Simulation summary

CsLiY2O4 (space group R3m), element: Li, temperature: 600, vacancies: 2 | PET-MAD corrected by r2SCAN, by classical dynamics | log10 of the Li tracer diffusion coefficient (or its upper bound) at 600 K with 2% Li vacancies, from MD with a DFT-corrected potential: -5.21 cm²/s | logarithm of the lithium ion conductivity (or its upper limit) at 600 K with 2% vacancies on the lithium sublattice: -0.69 log₁₀ of S/cm | Arrhenius barrier E_act for Li diffusion at a vacancy fraction of 2% on Li sites, by MD with a DFT-corrected force field: 0.24 eV
KLi2(OH)3 (space group P2_1/m) | PET-MAD corrected by r2SCAN+rVV10, by classical dynamics (remark: an upper limit) | log10 of the Li tracer diffusion coefficient (or its upper bound) at 600 K with 2% Li vacancies, from MD with a DFT-corrected potential: -7.41 cm²/s | logarithm of the lithium ion conductivity (or its upper limit) at 600 K with 2% vacancies on the lithium sublattice: -2.58 log₁₀ of S/cm
Li2SrCaN2 (space group P21/m), element: Li, temperature: 600, vacancies: 2 | PET-MAD corrected by r2SCAN, by classical dynamics (remark: perhaps an upper limit) | log10 of the Li tracer diffusion coefficient (or its upper bound) at 600 K with 2% Li vacancies, from MD with a DFT-corrected potential: -5.43 cm²/s